When interstitial Ti in wurtzite AlN (space group P63mc) (charge +2, 2 unpaired electrons, no free-carrier scattering, 1e20 defects/cm³, 300 K, relaxation-time approximation) is calculated with PBEsol (partly with r2SCAN force constants) + T-matrix and Boltzmann transport (remark: the same calculation in r2SCAN missed its lab check on dopants that give free carriers; the defect's scattering is probably a little low; leaves out scattering by the defect's spin or reorientation), the phonon frequency (below which 50% of the heat is carried) is 3.1 THz and the phonon mean free path (below which 50% of the heat is carried) is 450 nm.

We ran r2SCAN + harmonic transition-state theory on an oxygen vacancy near the a-Al2O3/β-Ga2O3(-201) interface (3.1 Å into the amorphous Al2O3 from interface 1, total charge +2, reaction: H in the O vacancy + H on a nearby anion → the vacancy + H2) (remark: one path at one site in one model; only H's modes are counted, with one too many at the saddle; no tunnelling; not checked against measurements) and found that its kinetic isotope effect on the reverse rate, hydrogen over deuterium (at 125 °C) is 1.6 and its kinetic isotope effect on the reverse rate, hydrogen over deuterium (at 400 °C) is 1.4.

We ran r2SCAN+rVV10//rev-vdW-DF2 on CH3CH2OH adsorbed on Rh(111) precovered with 1.3 hfac per nm² (1.57 nm² cell, hfac: hexafluoroacetylacetonate) (remark: the same calculation in rev-vdW-DF2 missed its lab check on clean surfaces; the slab's lower magnetic state isn't used; the clean surface's cell may differ in width) and found that its change in adsorption energy from the clean surface (positive if weaker) is -0.49 eV.

When a complex of a Li dopant on a Ga site and a Sn dopant on a Ga site (LiGa–SnGa) in gallium mononitride (charge -1, Cs symmetry, local vibrational mode: the 3rd highest of 9, mostly of atoms other than the defect's Li) is calculated with r2SCAN meta-GGA (remark: may lie within the host's longitudinal optical band), the share of the mode's kinetic energy (on an N 2.00 Å from the defect's Li, the higher in share of 2 such) is 0.26, the share of the mode's kinetic energy (on an N 2.00 Å from the defect's Li, the lower in share of 2 such) is 0.25 and the share of the mode's kinetic energy (on an N 2.03 Å from the defect's Li) is 0.20.

We ran DD-RSH-CAM on a Pd dopant on an In site (PdIn) in cubic Al3InP4 (space group P-43m) (an ordered alloy) (remark: a charge may not be stable) and found that its highest stable charge is 2 e.

We ran r2SCAN meta-GGA on a Zn atom (neighbours O at 1.93, 1.93, 2.07, 2.09 and 2.26 Å; nearest metal Ga at 2.93 Å; 2.7 Å from the defect) at interstitial H (charge +1; as a hydroxyl; nearest metals In at 2.6 Å, Zn at 2.7 Å, In at 2.8 Å, Zn at 2.9 Å and In at 3.0 Å) in a-In–Ga–Zn–O with cation ratio In:Ga:Zn = 1:2:1 (remark: such values missed their lab check; a learned potential made the glass) and found that its quadrupole coupling C_Q of ⁶⁷Zn is -23.3 MHz and its field-gradient asymmetry η is 0.81.

We ran DD-RSH-CAM on a Ru dopant on an Al site (RuAl) in tetragonal AlGaSb2 (space group P-4m2) (an ordered alloy) (remark: a charge may not be stable) and found that its lowest stable charge is -2 e.

We ran HSE06 hybrid DFT on an interface-adjacent O interstitial in the Al2O3/GaN(0001) heterostructure (3.8 Å into the amorphous Al2O3 from interface 1, the Ga face, (0001), of GaN against Al2O3, bonded to 2 Al + 1 Ga at charge 0, bonded to 2 Al + 1 Ga at charge -2) (remark: one site in one model; a metastable level; the defect moves or rebonds away from this site; this method missed its lab check) and found that its transition level above valence band of GaN (0/-1) is 1.32 eV, its transition level below conduction band of GaN (0/-1) is 1.89 eV, its transition level above valence band of amorphous Al2O3 (0/-1) is 1.86 eV and its transition level below conduction band of amorphous Al2O3 (0/-1) is 3.58 eV.

We ran HISS on a Si dangling bond (backed by three Si) with added SH near the Al2O3/Si(001) interface (0.9 Å into the Si from interface 1, the upper (001) face of Si against Al2O3) (remark: one site in one model; shallow levels aren't counted; a lower structure may be missing; the passivant also bonds to other atoms) and found that its stable charge across the gap of Si is 0.00 e.

When CH3CH(CH3)OH(ad) → CH3CH(CH2)OH(ad) + H(ad) on EtCp/Ir(111) (EtCp precoverage 1.9 × 10¹⁴ cm⁻²) (1.61 nm² cell) is calculated with harmonic transition-state theory on r2SCAN+rVV10//rev-vdW-DF2 (remark: the same calculation in rev-vdW-DF2 missed its lab check on clean surfaces' barriers; may be too fast, as any rise to the separated fragments isn't counted), the log10 of the forward rate constant in s⁻¹ (200 °C) is 5.1, the log10 of the forward rate constant in s⁻¹ (300 °C) is 6.3 and the log10 of the forward rate constant in s⁻¹ (400 °C) is 7.1.

We ran TASK on O vacancy with 2 added F atoms near the monoclinic HfO2(001)/amorphous SiO2 interface (5.9 Å into the monoclinic HfO2 from interface 1) (remark: one site in one model; involves a charge at which the stack's own anions bond to each other; its depth differs with its charge; the same calculation in HSE06 missed its lab check) and found that its transition level above valence band of monoclinic HfO2 (+2/+1) is 0.46 eV.

We ran G0W0@r2SCAN + r2SCAN relaxation energies on Bi on In's site in InAl3As4 (space group P-43m) (an ordered alloy) (remark: spin-orbit coupling matters here, and is left out; not converged with the cell's size; not checked against measurements) and found that its transition level above valence band (+2/+1) is 0.61 eV and its transition level above valence band (+1/0) is 1.09 eV.

When a complex of substitutional Zn and interstitial Cu (Zn(Si)–Cu(i)) in elemental silicon (net spin 1 μB at charge 0 and 0 μB at charge -1) is calculated with HISS (remark: such values missed their lab check), the vertical emission energy if radiative (electron capture at charge 0) is 0.75 eV, the vertical photoionization energy (electron release from charge -1) is 1.06 eV, the vertical emission energy if radiative (hole capture at charge -1) is 0.36 eV and the vertical photoionization energy (hole release from charge 0) is 0.67 eV.

When the product complex (PC) for the abstraction Al(CH3)2Cl(g) + O(g) → Al(CH2)(CH3)Cl(g) + OH(g) (triplet) is calculated with ωB97X-D3(BJ), the C-H distance (bond that the reaction breaks) is 4.00 Å, the C-H Mayer bond order (bond that the reaction breaks) is 0.00, the O-H distance (bond that the reaction forms) is 0.96 Å and the O-H Mayer bond order (bond that the reaction forms) is 0.94.

We ran TASK on interstitial carbon near the interface between amorphous Al2O3 and the underlying amorphous InGaZn4O7 (5.7 Å into the amorphous InGaZn4O7 from interface 2, bonded to 3 O at charge +4, bonded to 1 In + 2 O at charge +2) (remark: one site in one model; includes a wider rearrangement of the stack; not converged with the cell's size; an unsure charge correction; its depth differs with its charge; the same calculation in HSE06 missed its lab check) and found that its effective correlation energy U (charge +3) is -3.02 eV.

We ran HSE06 on r2SCAN geometries on an In atom (bonded to 5 O; 3.45 Å from the defect) at interstitial H (charge -1; as a hydroxyl; nearest metals In at 2.6 Å, In at 2.6 Å, In at 2.7 Å, In at 2.8 Å and In at 3.1 Å) in a-In–Ga–Zn–O with cation ratio In:Ga:Zn = 10:1:1 (remark: such values missed their lab check, which had only other elements; a learned potential made the glass; it may ionize in a larger cell; metals trap two of the electrons, and in HSE06 such forms are almost never as stable as charge +1) and found that its quadrupole coupling C_Q of ¹¹⁵In is 261 MHz.